* germanium (space group #227), Ni substituting for Ge at an undissociated screw dislocation, Burgers vector 1/2⟨110⟩, line along ⟨110⟩, core structure: glide set, reconstructed with a double period, one defect per 16.1 Å of line: dielectric-dependent r2SCAN hybrid on r2SCAN geometries (remark: the same calculation in r2SCAN missed its lab check in Si; an electronic state is unsure) defect–dislocation interaction energy at defect charge q = -1, with attraction counted as positive 0.96 eV
* pristine bixbyite Y$_{2}$O$_{3}$(111), etch step *OH + *OH → *O + H2O(g) (H2O forming from OH and a neighbouring OH; once the site has reacted with 2 HBr), simulation cell of 1.94 nm²: transition-state theory on HSE06-D3(BJ)//r2SCAN+rVV10 (remark: not checked against measurements; the initial surface may have a lower form; the products lie above the transition state; the saddle may be that of another motion) common logarithm of the barrier-crossing rate coefficient in s⁻¹ at 25 °C -24.2, common logarithm of the barrier-crossing rate coefficient in s⁻¹ at 250 °C -8.0, common logarithm of the barrier-crossing rate coefficient in s⁻¹ at 600 °C 0.5
* hexagonal lanthana (space group #164), antimony substituting for lanthanum (SbLa), N↑ − N↓ equivalent to 0 μB at q = +2 and 1 μB at q = +1, higher-lying local minimum at q = +2: DD-r2SCAN + one-dimensional multiphonon theory with HSE06 coupling (remark: one charge is never the lowest (negative U); from an extrapolated curve; other routes probably dominate; such values missed their lab check badly, and real capture can be far faster) direct multiphonon-emission cross section for conduction-band electron capture at 300 K, q = +2 1.5e-21 cm²
* interstitial O atom in the vicinity of the a-HfO$_{2}$/a-SiO$_{2}$ interface, 4.0 Å from interface 1 in a-SiO$_{2}$, bonded to 2 O for q = +2 and to 3 Hf for q = -2: HSE06 (remark: one site in one model; the defect moves or rebonds away from this site; its depth differs with its charge) net spin moment of the cell at charge -1 1 Bohr magnetons, nearest-neighbor distance of the O atom, to Hf, charge state -1 2.032 angstrom, atomic charge of O in the intrinsic atomic orbital basis, charge state -1 -0.76 e, largest Hirshfeld-projected spin on any one atom, an O atom, charge state -1 0.64 Bohr magnetons
* 4H-silicon carbide (space group #186), indium substituting for carbon (InC), 4H, C(h) site, charge state +2, 3 unpaired electrons: r2SCAN + T-matrix (remark: not checked against measurements; the defect's scattering is probably a little low; a charged defect's resonance can depend on the cell's size; leaves out scattering by the defect's spin or reorientation) f$_{res}$,min from the phonon scattering phase shifts, sharp or broad resonance 3.0 THz
* alpha-cristobalite SiO$_{2}$ (101) surface carrying 4.9 × 10¹⁴ single silanols/cm², band of the antisymmetric C-H stretch of CH3 bonded to Si (4 modes per cell) at the reacting site after the step O-H* + SiMe3(OMe) → O-SiMe2(OMe)* + CH4, in-plane cell area of 1.6 nm²: PBEsol (remark: not checked against measurements; the product may have lower forms) I$_{IR}$ per cell (E ⊥ surface) 3.6 km/mol
* Hf (space group P63/mmc), V on Hf's site: r²SCAN atomic magnetic moment of vanadium 2.25 Bohr magnetons, Ω$_{rel}$ -5.9 Å³, shortest vanadium-hafnium distance 2.99 angstrom
* In-Ga-Zn oxide (amorphous, 4:2:3 metal atomic ratio), Zn atom (bonded to 4 O; to 5 O without the defect; 2.73 Å from the defect) at an O vacancy (charge +2; the missing O was bonded to 1 In, 1 Ga and 1 Zn; nearest metals In at 2.3 Å, Zn at 2.7 Å, Zn at 2.7 Å, Ga at 3.2 Å and Ga at 3.4 Å): r²SCAN (remark: not checked against measurements; a learned potential made the glass; includes a lasting rearrangement of the glass; without the cell's charged background, about 0.2 eV higher per unit of positive charge; with the core hole its sign may differ) initial-state ΔBE(Zn 1s) vs. the Zn mean in the defect-free film 0.23 eV, change in the atom's initial-state Zn 1s binding energy on introducing the defect 0.02 eV
* CH3CH2OH on clean Au(111), adsorbed without dissociation, 0.86/nm²: rev-vdW-DF2 (remark: the same calculation in r2SCAN+rVV10 missed its lab check; the real surface's reconstruction is left out) E$_{slab}$+ads − E$_{slab}$ − E$_{ads}$,free -0.44 eV
* amorphous GaZnO_x (Ga/Zn = 1/1), Zn atom (bonded to 4 O at 1.95 to 2.05 Å) (the higher in coupling of 2 such), melt-quench model no. 5, without defects: HSE06 on r2SCAN geometries (remark: such values missed their lab check; a learned potential made the glass) ⁶⁷Zn quadrupole coupling constant (C_Q) 15.3 MHz
* corundum (aluminum oxide), defect pair of carbon substituting for aluminum and yttrium substituting for aluminum (CAl–YAl), q = -1: r²SCAN (remark: such values missed their lab check) defect-induced change in the 1s binding energy of one oxygen atom 2.9 Å from the center of the defect (initial-state model, relative to the perfect crystal) -1.75 eV, defect-induced change in the 1s binding energy of one oxygen atom 3.1 Å from the center of the defect (initial-state model, relative to the perfect crystal) -0.47 eV, defect-induced change in the 1s binding energy of one oxygen atom 3.3 Å from the center of the defect (initial-state model, relative to the perfect crystal) -0.66 eV, initial-state O 1s core-level binding-energy shift relative to the perfect crystal, averaged over 2 atoms 3.4 Å from the defect center -0.46 eV, defect-induced change in the 1s binding energy of one oxygen atom 3.8 Å from the center of the defect (initial-state model, relative to the perfect crystal) -0.50 eV, defect-induced change in the 1s binding energy of one oxygen atom 3.9 Å from the center of the defect (initial-state model, relative to the perfect crystal) -0.63 eV
* H scission from adsorbed tmeda to give CH$_{3}$N(CH$_{2}$)CH$_{2}$CH$_{2}$N(CH$_{3}$)CH$_{3}$* and H* on Co/Si-terminated CoSi$_{2}$(110), tmeda: tetramethylethylenediamine: harmonic transition-state theory on RPBE//rev-vdW-DF2 base-10 logarithm of the per-site reverse rate constant in s⁻¹ at 300 °C and unit coverages 8.6, log10 of the reactive uptake coefficient per gas-surface collision at T = 300 °C -14.5
* amorphous form of Ga$_{2}$O$_{3}$, O atom (bonded to 3 Ga at 1.84 to 2.10 Å) (the lower in coupling of 2 such), melt-quench model no. 7, without defects: r²SCAN (remark: such values missed their lab check; a learned potential made the glass) oxygen-17 quadrupolar coupling C_Q 4.38 MHz, η$_{Q}$ 0.25
* interfacial O vacancy in the SiO$_{2}$/Si(001) model 2, 1.4 Å into the Si from interface 1, total charge 0, reaction: Si-Si + H2S → Si-SH + H-Si: HSE06 + transition-state theory with a kT/h prefactor (remark: one path at one site in one model; may include a change elsewhere in the stack; not checked against measurements) order of magnitude, log10(k/s⁻¹), of the forward rate with zero-point vibrational energy correction at 125 °C -0.7, order of magnitude, log10(k/s⁻¹), of the forward rate with zero-point vibrational energy correction at 400 °C 5.1, log10(k$_{reverse}$ [s⁻¹]) at 125 °C, incl. ZPE -7.9, log10(k$_{reverse}$ [s⁻¹]) at 400 °C, incl. ZPE 0.8
* surface step Al(C$_{2}$H$_{5}$)$_{3}$F* + ZrF$_{3}$* → Al(C$_{2}$H$_{5}$)$_{2}$F* + Zr(C$_{2}$H$_{5}$)F$_{3}$* at the Al-terminated (110) facet of D0_23-type ZrAl$_{3}$: r2SCAN+rVV10//rev-vdW-DF2 (remark: the same calculation in rev-vdW-DF2 missed its lab check; the path's real top is probably higher; only an estimate, as no saddle converged) activation energy E$_{a}$ (reference: reactants adsorbed separately) 0.09 eV
* amorphous InZnO_x (In/Zn = 2/1), O atom (bonded to 4 In; 3.93 Å from the defect) at interstitial H (charge -1; as H on metal; nearest metals In at 1.8 Å, In at 2.1 Å, In at 2.4 Å, Zn at 3.0 Å and Zn at 3.1 Å): r²SCAN (remark: not checked against measurements; a learned potential made the glass; usually not the lowest form at this charge; without the cell's charged background, about 0.2 eV higher per unit of positive charge; with the core hole its sign may differ) initial-state ΔBE(O 1s) vs. the O mean in the defect-free film 0.01 eV, change in the atom's initial-state O 1s binding energy on introducing the defect -0.25 eV
* monoclinic hafnia, defect pair of strontium substituting for hafnium and an interstitial lithium atom ($\mathrm{Sr_{Hf}}$–$\mathrm{Li_{i}}$), N↑ − N↓ equivalent to 1 μB at q = 0 and 0 μB at q = -1, higher-lying local minimum at q = -1: DD-r2SCAN (remark: one charge is never the lowest (negative U); such values missed their lab check) effective phonon energy at charge 0, 0/-1 configuration coordinate 23 meV, Franck–Condon energy E$_{FC}$ in final charge state -1, from the ground-state geometry of initial charge state 0 1.70 eV, S (q = -1, from the q = 0 geometry) 62, effective phonon energy at charge -1, 0/-1 configuration coordinate 24 meV, FWHM at 0 K of the luminescence from electron capture by a centre of charge 0 0.57 eV
* zinc-blende SiGe (space group F-43m), Cr on Si's site, an ordered alloy, charge 0, spin 1, about Td symmetry, nucleus: Si with 4 Ge at 2.40 Å, 5.53 Å from the atom with the most spin, mean of 6 alike: DD-PBE0 on HSE06 geometries (remark: may be spin-contaminated) spin-up minus spin-down electron count in the atom's Voronoi cell -0.001 electrons
* amorphous InGaO_x (In/Ga = 1/2), In atom (bonded to 6 O; to 5 O without the defect; 2.80 Å from the defect) at interstitial H (charge -1; as a hydroxyl; nearest metals Ga at 2.4 Å, Ga at 2.5 Å, Ga at 2.6 Å, Ga at 2.6 Å and In at 2.8 Å): r²SCAN (remark: such values missed their lab check, which had only other elements; a learned potential made the glass; metals trap two of the electrons, and in HSE06 such forms are almost never as stable as charge +1; includes a lasting rearrangement of the glass; the sign means little, as η is near 1) quadrupole coupling constant C_Q of ¹¹⁵In -234 MHz, η$_{Q}$ 0.98
* gaseous SbMe2(OiPr), name: isopropoxodimethylantimony: CCSD(T)//ωB97X-D3(BJ) (remark: not checked against measurements) IP_vert 8.56 eV, first adiabatic ionization energy 8.04 eV
* Rh(CH$_{2}$CHCH$_{2}$)(CO)$_{2}$ on Al/Rh-terminated RhAl(110) with 2.0 preadsorbed CH$_{2}$CHCH$_{2}$ per nm², in-plane cell area 1.01 nm²: r2SCAN+rVV10//rev-vdW-DF2 (remark: the same calculation in rev-vdW-DF2 missed its lab check on clean surfaces) chemisorption or physisorption energy (negative if bound) -3.23 eV, coverage-induced change in adsorption energy from the clean surface (positive if weaker) 0.10 eV
* the aqueous oxidation of the Si-Ge bond of Si(GeH3)(OH)2-GeH3 (a cluster model of SiGe) by H2O2, no further explicit waters, etchant at 1 mol/L, one-step oxidation: LC-ωPBE-D3(BJ)/SMD//B3LYP-D4 (remark: this method missed its lab check) ΔG(separated reactants → reactant complex) at 25 °C 27.7 kJ mol⁻¹, ΔG$_{TS}$ relative to separated reactants, Si-O formation, Ge-O formation, Si-Ge scission, O-O scission and H transfer, 25 °C 159.8 kJ mol⁻¹, ΔG of the product complex vs. separated reactants (25 °C) -453.5 kJ mol⁻¹
* SiH$_{3}$N(CH$_{3}$)$_{2}$* → SiH$_{2}$N(CH$_{3}$)$_{2}$* + H* on δ-Ni$_{2}$Si(100) (b < a < c), Ni-terminated, 13.4 Si nm⁻² precoverage, in-plane cell area 1.05 nm²: optB88-vdW//rev-vdW-DF2 (remark: the same calculation in rev-vdW-DF2 missed its lab check on clean surfaces' barriers; the surface itself rearranges; it binds differently on the clean surface) ΔE$_{TS}$ relative to the clean surface (gas-phase reference for both) 1.59 eV
* subsurface S interstitial in Mo(111), 1.9 sulfur atoms per nm², in the most stable of the sites lying 2.15 to 4.3 Å under the surface: RPBE on rescaled rev-vdW-DF2 geometries (remark: the same calculation in rev-vdW-DF2 missed its lab check on pure metals; metastable, as a structure with a displaced host atom lies over 1 eV lower) reaction energy for H$_{2}$S(g) → S(absorbed) + H$_{2}$(g) (negative if exothermic) 3.63 eV, energy relative to the S adatom 5.88 eV